Calculated properties

HgMg2S3 in P3m1; HSE06 hybrid DFT; theoretical direct band gap: 2.094 eV
monoclinic cesium uranyl tetrachloride in C2/m, +2.25% biaxial (001) strain at constant perpendicular cell length; HSE06 hybrid DFT (remark: doubtful: the differences between the cells may be largely numerical noise or rounding); hole conductivity effective mass (directional harmonic mean): 4.312 m₀
Hf3Te2 in I4/mmm, +0.75% uniaxial strain along [100]; rVV10; average DOS within approximately ±0.2 eV of the Fermi level: 0.528 states/eV per atom; strain energy per atom: 0.297 meV per atom; tension-positive uniaxial stress: 0.607 GPa
tetragonal Co4PtGe4 in I4/mmm; MACE-MPA-0 (machine-learned potential); mean atomic volume: 13.4 Å3/atom
NbZr2SiC4 in P3m1; MACE-MPA-0 (machine-learned potential); ΔHf: -0.02 eV atom⁻¹
rhombohedral Sn7S3SeTe3 in R3m; LAK (remark: doubtful: it includes the strain energy of another functional's geometry); ΔHf: -0.25 eV atom⁻¹
monoclinic C12H32N2S9 in C2; HSE03 (remark: doubtful); conduction-band effective mass: 5.06 m₀
tetragonal FeCoPt4Ni4 in P4mm; DFT (PBEsol); ΔHf: -0.07 eV atom⁻¹
AmOI, 2D form; DFT (PBEsol); total magnetic moment per atom: 2.00 μ_B/atom
Pb5SSe4 in Immm; MGGAC (remark: doubtful); conduction-band effective mass: 0.18 m₀
monoclinic C4H14I2CoN2O6 in P21/c; DFT (PBEsol) (remark: doubtful); hole conductivity effective mass (directional harmonic mean): 4.627 m₀
MgV3N in Pm-3m; DFT-LDA; theoretical E_gap: 0.00 eV